Computed values

Formula; System; Functional; Remark; Core-level C 1s binding-energy shift (relative to C bonded to 3 H and Al in gaseous AlMe2(OiPr)) [eV]
α-cristobalite SiO₂(101) surface with 4.9 F atoms per nm²; "C atom (bonded to 3 H and Al; one of 2 alike) of intact adsorbed AlMe2(OiPr), adsorbed at an areal density of 0.61/nm²"; PBEsol ΔSCF on r2SCAN+rVV10 geometries; not checked against measurements; -0.06